According to HSE06, the vacancy–C complex (V_{O}–C_{Al}) in sapphire (Al2O3) (spin-polarized, total moment 1 μB at charge state +2 and 0 μB at charge state +1) (remark: one charge is never the lowest (negative U); a lower electronic state was found; such values missed their lab check) has a reorganization energy in charge state +2, from the optimized geometry of charge state +1 of 2.47 eV and a reorganization energy in charge state +1, from the optimized geometry of charge state +2 of 3.24 eV.
At the HSE06 level, the Lu–Lu complex (Lu_{Hf}–Lu_{Hf}) in monoclinic HfO2 (space group P2_1/c, No. 14) (spin-polarized, total moment 1 μB at charge state +1 and 0 μB at charge state 0) (remark: from an extrapolated curve; such values missed their lab check) shows a reorganization energy in charge state +1, from the optimized geometry of charge state 0 of 0.95 eV and a Huang–Rhys S of the final charge state +1 after a vertical transition at the geometry of charge state 0 of 31.